Computed values

Within DFT-PBE, TaTiZnSi (Fmmm) (remark: doubtful: it includes the strain energy of another functional's geometry) is found to have an excess enthalpy over a mechanical mixture of Pmmm Ti2ZnSi and Pmmm Ta2ZnSi of -21.15 meV per atom.